compound & symmetry & case & functional & remark & result \\
\hline
wurtzite AlN & P63mc & O on N's site next to interstitial H, net spin 1 μB at charge +1 and 0 μB at charge 0 & HISS & one charge is never the lowest (negative U); this method missed its lab check & transition level ε(+1/0) measured from the VBM 1.86 eV; transition level ε(+1/0) measured down from the CBM 4.76 eV \\
wurtzite ZnO & P63mc & Ag on Zn's site next to Na on Zn's site, in its lowest form at each charge & DD-r²SCAN & not checked against measurements & transition level ε(0/-1) measured from the VBM 1.06 eV; pressure coefficient of the energy separation from the VBM up to the (0/-1) level -7 meV/GPa; ∂(E_CBM − ε(0/-1))/∂P 23 meV/GPa \\
zinc-blende GaAs & F4̄3m, cubic & gold at the gallium position (AuGa), μ_tot(q = -1) = 1 μB, μ_tot(q = -2) = 0 μB & r2SCAN & this method missed its lab check & transition level ε(-1/-2) measured from the VBM 0.61 eV; transition level ε(-1/-2) measured down from the CBM 0.34 eV \\
ordered Hf₀.₅Zr₀.₅O₂ & P2₁, monoclinic & rhodium at the zirconium position (RhZr), ordered phase of the alloy & DD-RSH-CAM & less sure for a partly filled d or f shell; a charge may not be stable & transition level ε(+2/+1) measured from the VBM 1.04 eV; transition level ε(+2/+1) measured down from the CBM 5.68 eV \\
α-Al₂O₃ & R3̄c, rhombohedral & carbon at the oxygen position (CO), total magnetization (μB): 1 for q = +5, 0 for q = +4, metastable minimum for q = +4 & HSE06 & it has rearranged away from the named sites; one charge is never the lowest (negative U); the same atoms are lower as another defect; an unsure charge correction & transition level ε(+5/+4) measured from the VBM 0.63 eV; transition level ε(+5/+4) measured down from the CBM 7.48 eV \\
B-Ta2O5 & C2/c & Re on Ta's site & DD-RSH-CAM & spin-orbit coupling matters here, and is left out; less sure for a partly filled d or f shell & transition level ε(-1/-2) measured from the VBM 5.02 eV; transition level ε(-1/-2) measured down from the CBM 0.62 eV \\
rhombohedral YOF & R3̄m, rhombohedral & cadmium at the yttrium position (CdY) & G0W0 from r²SCAN + r²SCAN relaxation energies & the carriers may be the host's own; a charge may not be stable; the host's gap may be too narrow; not converged with the cell's size; not checked against measurements & transition level ε(-1/-3) measured from the VBM 6.73 eV \\
CuAu-ordered GaAlAs2 & P-4m2 & interstitial Mn, an ordered alloy & DD-RSH-CAM & a lower state may be missing; a less sure level; less sure for a partly filled d or f shell; this method missed its lab check & transition level ε(+2/+1) measured from the VBM 1.64 eV; transition level ε(+2/+1) measured down from the CBM 0.37 eV \\
HfSiO4 & I41/amd & N on O's site next to Si on Hf's site, in its lowest form at each charge & DD-r²SCAN & not checked against measurements & transition level ε(0/-1) measured from the VBM 3.43 eV; pressure coefficient of the energy separation from the VBM up to the (0/-1) level 34 meV/GPa; ∂(E_CBM − ε(0/-1))/∂P -10 meV/GPa \\
interstitial Ni atom in a-SiOₓ (x = 1.5) & - & mean over the most stable site of each cell & r²SCAN+rVV10 on r²SCAN geometries & not checked against measurements; the glass is a bond-switching model; inside a band & transition level ε(+2/+1) measured from the VBM -0.51 eV \\
monoclinic Bi1 Sb1 Te3 & P2/m, monoclinic & lithium interstitial (Liᵢ), ordered phase of the alloy & HSE06 + a hydrogenic model with r²SCAN's band mass & an unsure finite-size correction; a lower state may be missing; spin-orbit coupling matters here, and is left out; this method missed its lab check & transition level ε(+1/0) measured from the VBM 0.63 eV; transition level ε(+1/0) measured down from the CBM 0.00 eV \\
rhombohedral Bi₂Te₃ & R3̄m, rhombohedral & nickel at the bismuth position (NiBi) & HSE06 & spin-orbit coupling matters here, and is left out; less sure for a partly filled d or f shell; a charge may not be stable; this method missed its lab check & transition level ε(-1/-2) measured from the VBM 0.82 eV; transition level ε(-1/-2) measured down from the CBM 0.04 eV \\
α-quartz SiO₂ & - & hydrogen-gallium pair (Hᵢ–Ga_Si), most stable configuration of each charge state & DD-r²SCAN & the pair may not be bound; not checked against measurements & transition level ε(0/-2) measured from the VBM 8.36 eV; pressure coefficient of the energy separation from the VBM up to the (0/-2) level 34 meV/GPa; ∂(E_CBM − ε(0/-2))/∂P 95 meV/GPa \\
wurtzite BeO & - & fluorine-fluorine pair (FO–FO), most stable configuration of each charge state & DD-r²SCAN & the pair may not be bound; not checked against measurements & transition level ε(+2/0) measured from the VBM 8.11 eV; pressure coefficient of the energy separation from the VBM up to the (+2/0) level 11 meV/GPa; ∂(E_CBM − ε(+2/0))/∂P 40 meV/GPa \\
monoclinic Ga1 In1 O4 Zn1 & P2/m, monoclinic & lithium-lithium pair (LiZn–LiZn), ordered cation arrangement, net magnetization 1 μB (q = -1), 0 μB (q = -2) & DD-r²SCAN & the pair isn't bound at some charges & transition level ε(-1/-2) measured from the VBM 1.94 eV; transition level ε(-1/-2) measured down from the CBM 2.14 eV \\
cubic Mg1 O1 & Fm3̄m, cubic & titanium at the magnesium position (TiMg), μ_tot(q = +2) = 0 μB, μ_tot(q = +1) = 1 μB & HISS & this method missed its lab check & transition level ε(+2/+1) measured from the VBM 3.29 eV; transition level ε(+2/+1) measured down from the CBM 4.52 eV \\